At the PBEsol on HSE06 geometries level, a carbon-for-nitrogen substitution paired with an oxygen-for-nitrogen substitution in w-AlN (charge +1, spin 1/2, about C1 symmetry, nucleus: N with 4 Al at 1.86 to 1.94 Å, 3.08 Å from the atom with the most spin) shows an isotropic hyperfine parameter A_iso of ¹⁴N of 4.47 MHz, a nitrogen-14 anisotropic hyperfine parameter (A∥ − a)/2 of 3.12 MHz, an e²Qq/h (¹⁴N) of 0.44 MHz and an integrated spin magnetization in the atom's Voronoi volume of 0.059 electrons.